Simulation summary

formula	symmetry	case	method	remark	result
Si	-	(As(Si) + Cl(i)) complex, charge 0, Cs symmetry, atom: the defect's Cl, with 1 Si as neighbours	r2SCAN meta-GGA	-	largest principal self-force constant with all other atoms frozen 22.6 eV/Å²; second-largest eigenvalue of the single-atom Hessian (all other atoms frozen) 1.70 eV/Å²; lowest eigenvalue of the single-atom Hessian (all other atoms frozen) 0.47 eV/Å²
disordered RuO2 layer on Ru(0001), with 3.8 OH per nm² (a model of ruthenium's native oxide)	-	reaction pyridine → C5H5N* (in which its C bonds to the surface's O), 1.57 nm² cell, gas at 10 Pa	transition-state theory on r2SCAN+rVV10	this method missed its lab check on sticking probabilities; a higher saddle may lie on the way; includes a rearrangement of the surface; one patch of a glass that a learned potential made; the product can fall back, so it assumes a further step that takes 1 s; with estimated vibrations	log10 of the net rate per site in s⁻¹ at 150 °C, ignoring competing reactions -16.7; log10 of the net rate per site in s⁻¹ at 250 °C, ignoring competing reactions -13.6; log10 of the net rate per site in s⁻¹ at 350 °C, ignoring competing reactions -12.0; log10 of the net rate per site in s⁻¹ at 450 °C, ignoring competing reactions -12.0
TiSi2	Fddd	Ni migration by the vacancy mechanism, on Ti's site, paired with a vacancy of Ti, axes a < b < c	optB86b-vdW on r2SCAN geometries	the same calculation in r2SCAN missed its lab check; an upper bound; may be too low, as another hop didn't converge	Q at fixed vacancy concentration 3.52 eV
reaction AlI* → Al* + I* on Al-terminated θ-CuAl2(001)	-	-	harmonic transition-state theory on r2SCAN+rVV10//rev-vdW-DF2	the same calculation in rev-vdW-DF2 missed its lab check on barriers	log10 of the forward rate coefficient in s⁻¹ at 200 °C 10.5; log10 of the forward rate coefficient in s⁻¹ at 300 °C 10.8; log10 of the forward rate coefficient in s⁻¹ at 400 °C 11.0; common logarithm of the rate constant of the back reaction in s⁻¹ per site, at 300 °C and unit coverages 7.7; log₁₀ of the surface reaction probability per collision from the gas phase at 300 °C 0.0
(100) surface of δ-ZnCl2	-	1.82 nm² slab cell	r2SCAN+rVV10	-	valence band maximum of the slab relative to vacuum -7.20 eV; E_CBM − E_vac of the slab -3.38 eV
GaN	-	(Fe(Ga) + V(N)) complex, charge +3, spin 5/2, about C3v symmetry, nucleus: Ga with 4 N at 1.93 to 2.08 Å, 4.41 Å from the atom with the most spin	r2SCAN on HSE06 geometries	the isotropic part lacks core polarization; in a test radical the isotropic part was over 25% off the all-electron value	isotropic hf interaction constant a of ⁶⁹Ga 11.3 MHz; ⁶⁹Ga anisotropic hyperfine parameter b (A∥ = a + 2b) 2.37 MHz
gaseous ZrF2(NMe2)	-	name: (dimethylamido)difluorozirconium	binary-encounter-Bethe (BEB) theory on Hartree-Fock orbitals with an ωB97M-V threshold	not checked against measurements; Hartree-Fock's electronic state may differ from DFT's	total electron ionization (EI) cross-section maximum 13.2 Å²; incident electron energy at maximum ionization cross section 86 eV
the gas-phase dissociation AlH(NEtMe) → AlH + NEtMe	-	-	B2GP-PLYP-D3(BJ)//ωB97X-D3(BJ)	not checked against measurements	BDE at 0 K 2.51 eV
fluorinated (-111)-oriented surface of monoclinic-phase HfO2 with fluorine at 18.3 atoms per square nanometre	-	one impact of a neutral 5 eV Cl atom, 0° off-normal, 0 K slab, initial line of flight 1.14 Å from F (1.0 Å above z = 0) and 1.30 Å from Hf (0.5 Å below), depth z positive into the slab from the outermost host atom	r2SCAN molecular dynamics	the total energy wasn't well conserved; one trajectory, not a mean	kinetic energy of the projectile at t = 93.8 fs 0.69 eV; kinetic energy of the projectile at t = 129.8 fs 0.27 eV; kinetic energy of the projectile at t = 171.8 fs 0.36 eV; kinetic energy of the projectile at t = 213.8 fs 0.37 eV; kinetic energy of the projectile at t = 255.8 fs 0.49 eV; kinetic energy of the projectile at t = 294.8 fs 0.45 eV
wurtzite Zn0.67Mg0.33O doped with In (8.33% of cation sites), charge-compensated by cation vacancies (4.17% of cation sites)	-	zero stress, one Zn26Mg16In4O48 special quasirandom structure (SQS), single-domain	HSE06 hybrid DFT	the same calculation in r2SCAN+rVV10 missed its lab check	d33 46.5 pm/V; d31 -15.2 pm/V; d15 -6.9 pm/V; thin-film piezoelectric coefficient d33,f along c, substrate-clamped 21.12 pm/V
reaction AlH3(C2H4)(g) + e⁻ → AlH3(g) + C2H4⁺(g) + 2e⁻	-	-	B2GP-PLYP-D3(BJ)//ωB97X-D3(BJ)	not checked against measurements	0 K thermochemical threshold energy 10.68 eV
hydrogen-terminated germanium (110) with one Ge-H bond per top-layer atom	-	etch step (*Ge)(*GeH)2GeH + H2O(g) + H2O(g) → (*Ge)(*GeH)GeH(OH) + *GeH2 + H2O(g) (H2O breaking the Ge-Ge chain bond, with a second H2O as the proton's relay), A_cell = 1.36 nm²	r2SCAN+rVV10	-	Ge-O distance at the transition state (a bond that the reaction forms) 1.88 Å; O-H distance at the transition state (a bond that the reaction forms) 1.09 Å; Ge-H distance at the transition state (a bond that the reaction forms) 1.95 Å; O-H distance at the transition state (a bond that the reaction breaks, shorter of two) 1.14 Å; O-H distance at the transition state (a bond that the reaction breaks, longer of two) 1.39 Å; TS bond distance of the Ge–Ge bond cleaved in the reaction 3.71 Å